DFT results

Ho(SeO3)Cl (Pnma) was studied in r2SCAN, where its Vzz(Se) equals -36.1 ×10²¹ V/m², its EFG asymmetry parameter η at the Se site equals 0.17, its Vzz(Cl) equals 5.46 ×10²¹ V/m², its EFG asymmetry parameter η at the Cl site equals 0.32, its Cl quadrupolar coupling constant CQ (absolute value) equals 10.8 MHz and its highest-frequency Cl NQR line equals 5.49 MHz.
Within r2SCAN, HfOsSi (hafnium osmium silicide) (Ima2, No. 46) is found to have a DOS at EF with SOC of 0.27 per eV per atom and a binding energy per atom relative to free atoms (SOC included) of 7.06 eV per atom.
Within r2SCAN, Y6NiZn5 (Cmmm) is found to have a second-order elastic constant C11 of 123 GPa, a second-order elastic constant C12 of 33.6 GPa, a second-order elastic constant C13 of 49.0 GPa, a second-order elastic constant C22 of 126 GPa, a second-order elastic constant C23 of 47.7 GPa and a second-order elastic constant C33 of 106 GPa.
Within r2SCAN, intermetallic RbAu5 (P6/mmm, No. 191) is found to have a real dielectric function ε1(633 nm) of 1.5 and an ε″(633 nm) of 7.4.
intermetallic BaNiRhCu (R3m, No. 160) was studied in r2SCAN, where its DOS at the Fermi level equals 0.44 per eV per atom.
Within r2SCAN, intermetallic La3Pd4Ag2 (C2/m, No. 12) is found to have an interband imaginary permittivity ε″ at 3 eV of 11 and an interband imaginary permittivity ε″ at 5 eV of 7.0.
Within r2SCAN, MgCdSnF6 (magnesium cadmium tin fluoride) (P312, No. 149) is found to have a number of electrons in occupied 2p states per F atom of 5.7 and a centre of gravity of the occupied F 2p states with respect to the top of the valence band of -3.90 eV.
Cs2CaPu3O12 (P-1) was studied in r2SCAN+U, where its energy above the convex hull equals 38 meV per atom and its ρ equals 6.04 g/cm3.